{"compound": "Tl2AgCuCl5", "space_group": "Cmc2_1, no. 36", "method": "r2SCAN+U+rVV10", "Drude plasma frequency [eV]": 1.14, "square root of the mean-square Fermi velocity [×10⁵ m/s]": 1.56, "resistivity–mean free path product (ρλ) [×10⁻¹⁶ Ω m²]": 64.0, "ħω_p,min [eV]": 0.35, "ω_p,max [eV]": 1.57, "resistivity–mean free path product along the best axis [×10⁻¹⁶ Ω m²]": 35.9}
{"compound": "Cr6AlGe", "space_group": "Pm-3", "method": "DFT (r2SCAN)", "Drude plasma frequency [eV]": 2.17, "square root of the mean-square Fermi velocity [×10⁵ m/s]": 2.50, "resistivity–mean free path product (ρλ) [×10⁻¹⁶ Ω m²]": 27.8}
{"compound": "PtVTe4", "space_group": "C2/m, no. 12", "method": "r2SCAN+rVV10", "Drude plasma frequency [eV]": 2.52, "square root of the mean-square Fermi velocity [×10⁵ m/s]": 4.11, "resistivity–mean free path product (ρλ) [×10⁻¹⁶ Ω m²]": 34.4, "ħω_p,min [eV]": 1.98, "ω_p,max [eV]": 2.96, "resistivity–mean free path product along the best axis [×10⁻¹⁶ Ω m²]": 25.1}
{"compound": "V6Mn7", "space_group": "R-3m, no. 166", "method": "DFT (r2SCAN)", "Drude plasma frequency [eV]": 2.03, "square root of the mean-square Fermi velocity [×10⁵ m/s]": 1.69, "resistivity–mean free path product (ρλ) [×10⁻¹⁶ Ω m²]": 22.1, "ħω_p,min [eV]": 1.97, "ω_p,max [eV]": 2.06, "resistivity–mean free path product along the best axis [×10⁻¹⁶ Ω m²]": 21.3}
{"compound": "YScPdPt", "space_group": "Amm2, no. 38", "method": "DFT (r2SCAN)", "Drude plasma frequency [eV]": 4.29, "square root of the mean-square Fermi velocity [×10⁵ m/s]": 4.78, "resistivity–mean free path product (ρλ) [×10⁻¹⁶ Ω m²]": 13.6, "ħω_p,min [eV]": 3.26, "ω_p,max [eV]": 4.90, "resistivity–mean free path product along the best axis [×10⁻¹⁶ Ω m²]": 11.2}
{"compound": "Sn5PSe4", "space_group": "I4/mmm", "method": "r2SCAN+rVV10", "Drude plasma frequency [eV]": 3.43, "square root of the mean-square Fermi velocity [×10⁵ m/s]": 6.40, "resistivity–mean free path product (ρλ) [×10⁻¹⁶ Ω m²]": 27.8, "ħω_p,min [eV]": 2.30, "ω_p,max [eV]": 3.88, "resistivity–mean free path product along the best axis [×10⁻¹⁶ Ω m²]": 21.9}
{"compound": "Ti2NbGa2", "space_group": "P4/mbm, no. 127", "method": "DFT (r2SCAN)", "Drude plasma frequency [eV]": 3.36, "square root of the mean-square Fermi velocity [×10⁵ m/s]": 2.75, "resistivity–mean free path product (ρλ) [×10⁻¹⁶ Ω m²]": 13.0, "ħω_p,min [eV]": 2.74, "ω_p,max [eV]": 4.34, "resistivity–mean free path product along the best axis [×10⁻¹⁶ Ω m²]": 8.13}
{"compound": "LaRhIrGa2", "space_group": "P4/nmm, no. 129", "method": "DFT (r2SCAN)", "Drude plasma frequency [eV]": 3.72, "square root of the mean-square Fermi velocity [×10⁵ m/s]": 4.77, "resistivity–mean free path product (ρλ) [×10⁻¹⁶ Ω m²]": 17.8, "ħω_p,min [eV]": 2.71, "ω_p,max [eV]": 4.13, "resistivity–mean free path product along the best axis [×10⁻¹⁶ Ω m²]": 14.5}
{"compound": "LiRh3Cd4", "space_group": "I4/mmm, no. 139", "method": "DFT (r2SCAN)", "Drude plasma frequency [eV]": 4.80, "square root of the mean-square Fermi velocity [×10⁵ m/s]": 6.51, "resistivity–mean free path product (ρλ) [×10⁻¹⁶ Ω m²]": 14.8, "ħω_p,min [eV]": 4.45, "ω_p,max [eV]": 4.96, "resistivity–mean free path product along the best axis [×10⁻¹⁶ Ω m²]": 13.8}
{"compound": "La2Ni4In5", "space_group": "Fmmm", "method": "DFT (r2SCAN)", "Drude plasma frequency [eV]": 3.32, "square root of the mean-square Fermi velocity [×10⁵ m/s]": 3.73, "resistivity–mean free path product (ρλ) [×10⁻¹⁶ Ω m²]": 17.8, "ħω_p,min [eV]": 3.13, "ω_p,max [eV]": 3.57, "resistivity–mean free path product along the best axis [×10⁻¹⁶ Ω m²]": 16.0}
{"compound": "Ta4Ga2N", "space_group": "Pbam, no. 55", "method": "DFT (r2SCAN)", "Drude plasma frequency [eV]": 3.46, "square root of the mean-square Fermi velocity [×10⁵ m/s]": 4.67, "resistivity–mean free path product (ρλ) [×10⁻¹⁶ Ω m²]": 20.1, "ħω_p,min [eV]": 2.33, "ω_p,max [eV]": 4.86, "resistivity–mean free path product along the best axis [×10⁻¹⁶ Ω m²]": 10.9}
{"compound": "Mn3Ru", "space_group": "Immm, no. 71", "method": "DFT (r2SCAN)", "Drude plasma frequency [eV]": 2.91, "square root of the mean-square Fermi velocity [×10⁵ m/s]": 3.04, "resistivity–mean free path product (ρλ) [×10⁻¹⁶ Ω m²]": 19.5, "ħω_p,min [eV]": 1.80, "ω_p,max [eV]": 3.60, "resistivity–mean free path product along the best axis [×10⁻¹⁶ Ω m²]": 12.8}
{"compound": "FePdSb4", "space_group": "P2/m", "method": "DFT (r2SCAN)", "Drude plasma frequency [eV]": 3.06, "square root of the mean-square Fermi velocity [×10⁵ m/s]": 6.15, "resistivity–mean free path product (ρλ) [×10⁻¹⁶ Ω m²]": 33.8, "ħω_p,min [eV]": 1.47, "ω_p,max [eV]": 4.67, "resistivity–mean free path product along the best axis [×10⁻¹⁶ Ω m²]": 15.1}
{"compound": "Th4OsRhTe2", "space_group": "P2/m, no. 10", "method": "r2SCAN+rVV10", "Drude plasma frequency [eV]": 2.99, "square root of the mean-square Fermi velocity [×10⁵ m/s]": 4.44, "resistivity–mean free path product (ρλ) [×10⁻¹⁶ Ω m²]": 25.7, "ħω_p,min [eV]": 1.70, "ω_p,max [eV]": 3.48, "resistivity–mean free path product along the best axis [×10⁻¹⁶ Ω m²]": 19.3}
{"compound": "PtCuZn3", "space_group": "C2/c", "method": "DFT (r2SCAN)", "Drude plasma frequency [eV]": 6.84, "square root of the mean-square Fermi velocity [×10⁵ m/s]": 9.16, "resistivity–mean free path product (ρλ) [×10⁻¹⁶ Ω m²]": 10.4, "ħω_p,min [eV]": 6.24, "ω_p,max [eV]": 7.56, "resistivity–mean free path product along the best axis [×10⁻¹⁶ Ω m²]": 8.65}
{"compound": "La2Pd4Ge3Sb", "space_group": "P-4m2, no. 115", "method": "DFT (r2SCAN)", "Drude plasma frequency [eV]": 4.31, "square root of the mean-square Fermi velocity [×10⁵ m/s]": 5.11, "resistivity–mean free path product (ρλ) [×10⁻¹⁶ Ω m²]": 14.1, "ħω_p,min [eV]": 2.95, "ω_p,max [eV]": 4.85, "resistivity–mean free path product along the best axis [×10⁻¹⁶ Ω m²]": 11.5}
{"compound": "Ca2Mg2Al15", "space_group": "R-3m", "method": "DFT (r2SCAN)", "Drude plasma frequency [eV]": 5.41, "square root of the mean-square Fermi velocity [×10⁵ m/s]": 7.35, "resistivity–mean free path product (ρλ) [×10⁻¹⁶ Ω m²]": 13.4, "ħω_p,min [eV]": 5.12, "ω_p,max [eV]": 5.95, "resistivity–mean free path product along the best axis [×10⁻¹⁶ Ω m²]": 11.4}
{"compound": "MoNi4Pt3", "space_group": "I4/mmm, no. 139", "method": "DFT (r2SCAN)", "Drude plasma frequency [eV]": 4.09, "square root of the mean-square Fermi velocity [×10⁵ m/s]": 2.97, "resistivity–mean free path product (ρλ) [×10⁻¹⁶ Ω m²]": 9.85, "ħω_p,min [eV]": 3.53, "ω_p,max [eV]": 4.35, "resistivity–mean free path product along the best axis [×10⁻¹⁶ Ω m²]": 8.79}
{"compound": "BaAg2Zn5", "space_group": "Immm, no. 71", "method": "DFT (r2SCAN)", "Drude plasma frequency [eV]": 5.21, "square root of the mean-square Fermi velocity [×10⁵ m/s]": 6.66, "resistivity–mean free path product (ρλ) [×10⁻¹⁶ Ω m²]": 13.4, "ħω_p,min [eV]": 4.40, "ω_p,max [eV]": 5.73, "resistivity–mean free path product along the best axis [×10⁻¹⁶ Ω m²]": 10.6}
{"compound": "Pd12Cu5Au", "space_group": "C2/m", "method": "DFT (r2SCAN)", "Drude plasma frequency [eV]": 4.82, "square root of the mean-square Fermi velocity [×10⁵ m/s]": 3.53, "resistivity–mean free path product (ρλ) [×10⁻¹⁶ Ω m²]": 9.95, "ħω_p,min [eV]": 4.31, "ω_p,max [eV]": 5.18, "resistivity–mean free path product along the best axis [×10⁻¹⁶ Ω m²]": 8.37}
{"compound": "Hf5ZrFe4", "space_group": "P4/mmm", "method": "DFT (r2SCAN)", "Drude plasma frequency [eV]": 3.39, "square root of the mean-square Fermi velocity [×10⁵ m/s]": 3.34, "resistivity–mean free path product (ρλ) [×10⁻¹⁶ Ω m²]": 15.4, "ħω_p,min [eV]": 1.26, "ω_p,max [eV]": 4.05, "resistivity–mean free path product along the best axis [×10⁻¹⁶ Ω m²]": 10.8}
{"compound": "MgPd5Se", "space_group": "P4/mmm", "method": "DFT (r2SCAN)", "Drude plasma frequency [eV]": 3.33, "square root of the mean-square Fermi velocity [×10⁵ m/s]": 4.33, "resistivity–mean free path product (ρλ) [×10⁻¹⁶ Ω m²]": 22.4, "ħω_p,min [eV]": 2.98, "ω_p,max [eV]": 3.94, "resistivity–mean free path product along the best axis [×10⁻¹⁶ Ω m²]": 20.0}
{"compound": "NiRh3Pt4", "space_group": "I4/mmm", "method": "DFT (r2SCAN)", "Drude plasma frequency [eV]": 6.18, "square root of the mean-square Fermi velocity [×10⁵ m/s]": 4.14, "resistivity–mean free path product (ρλ) [×10⁻¹⁶ Ω m²]": 6.09, "ħω_p,min [eV]": 5.75, "ω_p,max [eV]": 6.38, "resistivity–mean free path product along the best axis [×10⁻¹⁶ Ω m²]": 5.79}
{"compound": "Y2ScPtGa3Ge2", "space_group": "Amm2, no. 38", "method": "DFT (r2SCAN)", "Drude plasma frequency [eV]": 3.27, "square root of the mean-square Fermi velocity [×10⁵ m/s]": 4.09, "resistivity–mean free path product (ρλ) [×10⁻¹⁶ Ω m²]": 20.5, "ħω_p,min [eV]": 3.08, "ω_p,max [eV]": 3.58, "resistivity–mean free path product along the best axis [×10⁻¹⁶ Ω m²]": 17.8}